DFT results

compound; symmetry; system; functional; result
monoclinic OsSeTe; P21/c, monoclinic; -; r²SCAN+rVV10; "density 10.98 g/cm3; atomization energy per atom 4.72 eV per atom; D(EF) 0.049 per eV per atom"
tetragonal GeHf7O32Zr8; P-42m, tetragonal; nonmagnetic calculation; HSE06; theoretical bandgap energy 5.9 eV